DFT results

r2SCAN + T-matrix and Boltzmann transport gives titanium on a lattice site (Ti_Si) in diamond cubic Si (space group Fd3̄m, No. 227) (neutral, 1e20 defects/cm³) (remark: this method missed its lab check) a 300 K lattice thermal conductivity with phonon MFPs boundary-limited to 20 nm of 12.7 W/mK, a 300 K lattice thermal conductivity with phonon MFPs boundary-limited to 100 nm of 23.8 W/mK and a 300 K lattice thermal conductivity with phonon MFPs boundary-limited to 1000 nm of 37.9 W/mK. PBEsol (partly with r2SCAN force constants) + T-matrix and Boltzmann transport predicts that germanium on the zinc site (Ge_Zn) in rhombohedral ZnInGaO₄ (space group R3m, No. 160) (ordered model, charge +2, no free-carrier scattering, averaged over directions) (remark: the same calculation in r2SCAN missed its lab check on dopants that give free carriers; the defect's scattering is probably a little low; the real, disordered material conducts heat much less well) has a κL at room temperature with 1 × 10¹⁷ defects/cm³ of 23.2 W/mK, a κL at room temperature with 1 × 10¹⁸ defects/cm³ of 23.2 W/mK, a lattice thermal conductivity at room temperature for a defect concentration of 1 × 10¹⁹ cm⁻³ of 22.8 W/mK, a lattice thermal conductivity at room temperature for a defect concentration of 1 × 10²⁰ cm⁻³ of 20.0 W/mK and a κL at room temperature with 1 × 10²¹ defects/cm³ of 12.7 W/mK. r2SCAN + T-matrix and Boltzmann transport predicts that nickel on the silicon site (Ni_Si) in zinc-blende Ge₀.₅Si₀.₅ (ordered model, neutral) (remark: this method missed its lab check; rough, as it's largely extrapolated to long waves; rough, as its electronic state depends on the k-points; the real, disordered material conducts heat much less well) has a κL at room temperature with 1 × 10²¹ defects/cm³ of 5.05 W/mK. HSE06 (partly with r2SCAN force constants) + T-matrix and Boltzmann transport gives lithium on the carbon site (Li_C) in 4H-SiC (4H polytype, quasi-cubic (k) C site, charge +3, Li relaxed off the site, like an interstitial beside a vacancy, no free-carrier scattering, 1e20 defects/cm³, averaged over directions) (remark: the same calculation in r2SCAN missed its lab check on dopants that give free carriers; from a small supercell, whose images affect the defect strongly) a lattice thermal conductivity κL at room temperature in the mass-only approximation for defect scattering of 465 W/mK. r2SCAN + T-matrix and Boltzmann transport gives a copper interstitial (Cuᵢ) in cubic MgO (space group Fm3̄m, No. 225) (charge +1, no free-carrier scattering, 1e20 defects/cm³) (remark: this method missed its lab check on dopants that give free carriers; the defect's scattering is probably a little low; may not be converged in the phonon mesh; rough, as an atom is too loosely held to be harmonic) a 300 K lattice thermal conductivity with phonon MFPs boundary-limited to 20 nm of 14.5 W/mK, a 300 K lattice thermal conductivity with phonon MFPs boundary-limited to 100 nm of 21.3 W/mK and a 300 K lattice thermal conductivity with phonon MFPs boundary-limited to 1000 nm of 27.3 W/mK. PBEsol (partly with r2SCAN force constants) + T-matrix and Boltzmann transport gives fluorine on the arsenic site (F_As) in cubic BAs (charge +1, 1 unpaired electron, F relaxed off the site, no free-carrier scattering, 1e20 defects/cm³) (remark: the same calculation in r2SCAN missed its lab check on dopants that give free carriers; leaves out scattering by the defect's spin or reorientation; from a small supercell, whose images affect the defect strongly) a 300 K lattice thermal conductivity with phonon MFPs boundary-limited to 20 nm of 14.6 W/mK, a 300 K lattice thermal conductivity with phonon MFPs boundary-limited to 100 nm of 29.1 W/mK and a 300 K lattice thermal conductivity with phonon MFPs boundary-limited to 1000 nm of 45.0 W/mK. PBEsol (partly with r2SCAN force constants) + T-matrix and Boltzmann transport predicts that phosphorus on the indium site (P_In) in bixbyite In₂O₃ (space group Ia3̄, No. 206) (C2-symmetric In site, charge +2, no free-carrier scattering) (remark: the same calculation in r2SCAN missed its lab check on dopants that give free carriers; the defect's scattering is probably a little low; rough, as it's largely extrapolated to long waves) has a κL at room temperature with 1 × 10²¹ defects/cm³ of 3.71 W/mK. r2SCAN + T-matrix and Boltzmann transport gives As on Ga's site in wurtzite GaN (space group P63mc) (neutral, 1e20 defects/cm³, averaged over directions) (remark: this method missed its lab check) a lattice thermal conductivity κL at room temperature in the mass-only approximation for defect scattering of 238 W/mK and a κ_lat at room temperature with the defect modeled as a pure force-constant perturbation of 117 W/mK.